r²SCAN gives orthorhombic ordered Ta₀.₅Nb₀.₅VCr (Imm2) (1 + 1 superlattice) a formation energy of -0.05 eV/atom.
TM gives trigonal ordered CeAuSi₀.₅Ge₀.₅ (P3m1) (1 + 1 superlattice) (remark: doubtful: it includes the strain energy of another functional's geometry) a formation energy of -0.74 eV/atom.